We ran r²SCAN on KMgSb (space group P4/nmm) (on the lattice of KMgBi) and found that its mean distance to the nearest neighbour is 3.196 Å and its mean distance from the Sb site to its 4 nearest neighbours is 2.947 Å.